At the SevenNet-l3i5 (machine-learned potential) level, Ge2SbScSe5 (space group P3m1, #156) (remark: doubtful: it includes the strain energy of another functional's geometry) shows a formation energy from the elements of -0.61 eV/atom. In the lab, MnSb (P63/mmc) shows an ordered moment of 3.3 μB (powder, for Mn, 293 K, form factor extrapolated to H = 0, neutron diffraction). At the RPBE level, NiAs-type MnSb (space group P63/mmc) shows a density of states within about 0.2 eV of the Fermi energy of 0.581 states/eV per atom, a spin polarization near the Fermi level of -3.25 % and a maximum spin magnetic moment on a single atom of 3.167 Bohr magnetons. According to LDA, SSeTe2V2 (space group P3m1, #156) has a theoretical band gap of 0.00 eV. According to GGA-PBEsol, a sheet of SSeZr (cell parameters taken from SnSSe) has a mh* (harmonic average over directions) of 0.196 m0.